ωB97M-V/SMD//B3LYP-D4 with no outer waters predicts that [CrO3(C2H4O2)] (solvent: water) (tetrahedral, singlet, ligand bound by 1 carboxyl O, protonated at carboxyl O; ligand, in any protonation state: acetate) has a Wiberg bond order from Cr to the ligand's carboxyl O of 0.41, a lowest Wiberg bond order from Cr to oxo of 1.58 and a highest Wiberg bond order from Cr to oxo of 1.66.